Simulation summary

We ran DFT (r2SCAN) on LaPd2Sn2 in I4/mmm, #139 and found that its ε_1 at 633 nm is -1.4 and its ε″(633 nm) is 11. When Na2MnNpSe4 in P2/m, #10 is calculated with DFT (r2SCAN), the formation energy is -1.4 eV atom⁻¹. When CsKF3 in P21/m is calculated with DFT (r2SCAN), the separation of the two highest valence bands in the VBM spin channel is 0.00 eV and the ΔE to VB top of opposite spin is 0.03 eV. We ran DFT (r2SCAN) on BaPt2Sn in Pnma and found that its Ba 5p orbital occupancy per atom is 6.0, its occupied Ba 5p band centre relative to E_F is -13.52 eV, its Pt 5d orbital occupancy per atom is 9.2, its occupied Pt 5d band centre relative to E_F is -3.03 eV, its Sn 5s orbital occupancy per atom is 1.5 and its occupied Sn 5s band centre relative to E_F is -7.83 eV.